We ran DFT-r2SCAN on As1 Pt5 (space group C2/m) and found that its permittivity at 633 nm (ε1) is -7.0 and its permittivity at 633 nm (ε2) is 25.
When Eu3Rh (space group Pnma) is calculated with DFT-r2SCAN, the bulk modulus is 31 GPa.
When Ag1 Au1 F6 Pt1 (space group P-31c) is calculated with DFT-r2SCAN, the energy of formation is -1.22 eV per atom.
We ran DFT-r2SCAN on Mo3Al2GeSi3 (space group C2) and found that its absorption of a small sphere in water (400 to 700 nm) is 7.0 μm²/μm³ and its absorption of a small sphere in water (700 to 1350 nm) is 2.4 μm²/μm³.
We ran DFT-r2SCAN on Ni3 Pt1 Si4 (space group P2_1/m) and found that its states at the Fermi level is 0.27 per eV per atom.
We ran DFT-r2SCAN on Co2 In1 Mg2 (space group P4/mbm) and found that its Neel temperature is 1010 K, its mean field temperature is 1580 K, its Curie Weiss temperature is 118 K, its magnon bandwidth is 1070 meV, its fastest magnon speed is 160 km/s and its slowest magnon speed is 130 km/s.
When HfAuAl (space group P-6m2) is calculated with DFT-r2SCAN, the bulk modulus is 146 GPa.
When Ag1 Ba1 F4 (space group I4/mcm) is calculated with DFT-r2SCAN, the bulk modulus is 56 GPa.
When Co1 Ga3 Sc8 (space group P6_3mc) is calculated with DFT-r2SCAN, the electrons per atom (filled shells, Sc 3d) is 1.8, the band centre from the Fermi level (filled shells, Sc 3d) is -1.39 eV, the electrons per atom (filled shells, Co 3d) is 7.9, the band centre from the Fermi level (filled shells, Co 3d) is -1.69 eV, the electrons per atom (filled shells, Ga 4s) is 1.3 and the band centre from the Fermi level (filled shells, Ga 4s) is -6.47 eV.
We ran DFT-r2SCAN on Ga4 Sn1 Zn2 (space group C2/m) and found that its electrons per atom (filled shells, Zn 3d) is 10, its band centre from the Fermi level (filled shells, Zn 3d) is -7.79 eV, its electrons per atom (filled shells, Ga 4s) is 1.3, its band centre from the Fermi level (filled shells, Ga 4s) is -6.03 eV, its electrons per atom (filled shells, Ga 4p) is 2.3 and its band centre from the Fermi level (filled shells, Ga 4p) is -4.06 eV.
We ran DFT-r2SCAN on mu-Mo6Co7 and found that its plasma frequency is 2.70 eV, its rms Fermi velocity is 2.06 ×10⁵ m/s, its resistivity times mean free path is 16.0 ×10⁻¹⁶ Ω m², its lowest plasma frequency is 2.47 eV, its highest plasma frequency is 2.81 eV and its resistivity times mean free path along best axis is 14.8 ×10⁻¹⁶ Ω m².
When Al12 Co1 Mn1 (space group Amm2) is calculated with DFT-r2SCAN (remark: metallic, and in good metals electrons carry most of the heat), the bulk over shear modulus is 1.69, the longitudinal sound speed is 7.40 km/s, the transverse sound speed is 4.26 km/s, the mean sound speed is 4.73 km/s, the Debye temperature is 573 K and the minimum lattice thermal conductivity is 1.5 W/(m K).
When CaAgAl (space group Imma) is calculated with DFT-r2SCAN, the elastic constant (C11) is 119 GPa, the elastic constant (C12) is 25.8 GPa, the elastic constant (C13) is 40.9 GPa, the elastic constant (C22) is 130 GPa, the elastic constant (C23) is 43.2 GPa and the elastic constant (C33) is 104 GPa.
When C14H12O2Se (space group C2/c) is calculated with r2SCAN+rVV10, the elastic constant (C44) is 3.8 GPa, the elastic constant (C55) is 7.3 GPa, the elastic constant (C66) is 4.7 GPa, the elastic constant (C15) is 1.7 GPa, the elastic constant (C25) is -1.9 GPa and the elastic constant (C35) is 4.0 GPa.
We ran r2SCAN+rVV10 on Rb3HSe (space group Pm-3m) and found that its electron density of states mass is 0.35 m_e, its effective density of conduction states at 300 K is 5.2e+18 per cm³, its distance to the next conduction band is 0.63 eV, its hole mass is 1.8 m_e, its hole density of states mass is 3.5 m_e and its effective density of valence states at 300 K is 1.6e+20 per cm³.
We ran r2SCAN+U+rVV10 on CsMn2PuBr8 (space group R-3) and found that its calculated band gap is 1.10 eV.